DFT results

[PBE] YH2F [P4/mmm], at 3 GPa: calculated direct gap Eg,dir = 2.436 eV
[HSEsol] ordered Ge0.5Si0.5O2 [F-43m, No. 216]: calculated direct gap Eg,dir = 6.243 eV
[PBE0] ordered Ti0.75Zr0.25O2 [P-4m2, No. 115]: calculated direct gap Eg,dir = 4.666 eV
[PBEsol] zinc-blende AlAs [F-43m]: calculated direct gap Eg,dir = 1.672 eV [observed: smallest direct gap 3.13 eV (Gamma-Gamma)]
[HSE06] Al2InAs2Sb [Imm2, No. 44], -1% [001] uniaxial strain: calculated direct gap Eg,dir = 1.118 eV
[HSE06@PBE] Al3Ga3InN7 [Cm, No. 8]: calculated direct gap Eg,dir = 3.011 eV
[HSE06+D3(BJ)] Rb2Cs3Br2I3 [I4/mmm, No. 139], +2.4% [001] uniaxial strain: calculated direct gap Eg,dir = 4.744 eV
[HSE06@PBE] NbTaLiNaO6 [R3, No. 146], +1.5% biaxial strain in (0001), no Poisson relaxation: calculated direct gap Eg,dir = 5.006 eV
[HSE06] ferroelectric orthorhombic hafnium oxide, +1.5% biaxial strain parallel to (001): calculated direct gap Eg,dir = 6.221 eV [observed: unstrained HfO2 (phase not stated): smallest direct gap 5.9 eV]
[HSE06] Pd3Rb2Se4 [Fddd, No. 70]: calculated direct gap Eg,dir = 1.857 eV
[HSE06] rhombohedral barium titanate: calculated direct gap Eg,dir = 4.153 eV [observed: BaTiO3 (P4mm): smallest direct gap 3.05 eV (298 K, optical absorption)]
[PBE+D3(BJ)] PbSnCs2Cl3Br3 [Pm, No. 6], at 1.5 gigapascals: calculated direct gap Eg,dir = 1.080 eV